DFT results

Crystal, Symmetry, Theory, Theoretical widest gap in the density of states around E_F [eV], Theoretical HOMO-LUMO gap [eV]
cubic K2LiGaF6, "Fm-3m, No. 225", DFT-HSE06, 9.027, 9.027